With TASK, we obtain for N_O near the a-SiO<sub>2</sub>/a-InGaZnO<sub>4</sub> interface (in the amorphous InGaZnO<sub>4</sub>, 3.0 Å away from interface 1) (remark: one site in one model; a metastable level in HSE06; the glass itself may hold the carrier; includes a wider rearrangement of the stack; an unsure charge correction; its depth differs with its charge; the same calculation in HSE06 missed its lab check) a transition level above valence band of amorphous InGaZnO4 (+4/+3) of 1.90 eV.